formula & space group & case & method & result \\
\hline
tetragonal Ga$_{2}$In$_{2}$K & No. 139 & aluminum dopant on a gallium site (Al$_\text{Ga}$), doped with 25% aluminum & r²SCAN & density of electronic states g(E) within roughly 0.4 eV on either side of the Fermi level 0.295 states/eV per atom \\
cubic W$_{4}$TaY & No. 216 & zirconium dopant on a tantalum site (Zr$_\text{Ta}$), 1-in-4 replacement & revTPSS & density of electronic states g(E) within roughly 0.4 eV on either side of the Fermi level 0.534 states/eV per atom \\
hexagonal In$_{2}$TlNaC$_{2}$ & No. 187 & cadmium dopant on a thallium site (Cd$_\text{Tl}$), 1-in-4 replacement & PBEsol & density of electronic states g(E) within roughly 0.4 eV on either side of the Fermi level 0.289 states/eV per atom \\
orthorhombic chromium monoboride & No. 63 & phosphorus dopant on a boron site (P$_\text{B}$), 1-in-12 replacement & PBE & density of electronic states g(E) within roughly 0.4 eV on either side of the Fermi level 0.681 states/eV per atom \\
orthorhombic Cu$_{2}$Sr$_{2}$SiGe & No. 25 & - & revPBE+D3(BJ) & density of electronic states g(E) within roughly 0.4 eV on either side of the Fermi level 0.528 states/eV per atom \\
hexagonal MoNbS$_{4}$ & No. 187 & - & optB88-vdW & density of electronic states g(E) within roughly 0.4 eV on either side of the Fermi level 0.368 states/eV per atom \\
tetragonal Pb$_{2}$Pd & No. 140 & - & rSCAN & density of electronic states g(E) within roughly 0.4 eV on either side of the Fermi level 0.452 states/eV per atom \\
L12 yttrium trialuminide & - & calcium dopant on an yttrium site (Ca$_\text{Y}$), doped with 25% calcium & r²SCAN & density of electronic states g(E) within roughly 0.4 eV on either side of the Fermi level 0.290 states/eV per atom \\
cubic ordered Nb$_{3}$Al$_{0.5}$Ga$_{0.5}$ & No. 200 & - & r2SCAN+rVV10 & density of electronic states g(E) within roughly 0.4 eV on either side of the Fermi level 1.181 states/eV per atom; ΔE$_{mix}$ vs. Pm$\bar{3}$n Nb$_{3}$Ga and Pm$\bar{3}$n Nb$_{3}$Al -4.091 meV/atom \\
hexagonal TaWS$_{2}$Se$_{2}$ & No. 187 & - & rev-vdW-DF2 & density of electronic states g(E) within roughly 0.4 eV on either side of the Fermi level 0.365 states/eV per atom \\
cubic copper disulfide & No. 205 & - & r2SCAN+D4 & density of electronic states g(E) within roughly 0.4 eV on either side of the Fermi level 0.475 states/eV per atom \\
trigonal Sn$_{2}$ReMoS$_{8}$ & No. 156 & neutral sulfur monovacancy (V$_\text{S}$) (site 2 of 8), supercell of 36 atoms & PBE+D3(BJ) & density of electronic states g(E) within roughly 0.4 eV on either side of the Fermi level 0.325 states/eV per atom \\
In2GaSb3 & P3m1 & neutral In vacancy (site 2 of 2), 24-atom cell & PBE & density of electronic states g(E) within roughly 0.4 eV on either side of the Fermi level 0.345 states/eV per atom \\
rhombohedral SnCdS$_{3}$ & No. 155 & antimony dopant on a tin site (Sb$_\text{Sn}$), 1-in-6 replacement & PBE & density of electronic states g(E) within roughly 0.4 eV on either side of the Fermi level 0.103 states/eV per atom \\
CdI2-type titanium ditelluride & - & - & rev-vdW-DF2 & density of electronic states g(E) within roughly 0.4 eV on either side of the Fermi level 0.551 states/eV per atom \\
orthorhombic WRu$_{2}$Zr$_{3}$Si$_{3}$ & No. 38 & - & PBEsol & density of electronic states g(E) within roughly 0.4 eV on either side of the Fermi level 0.396 states/eV per atom \\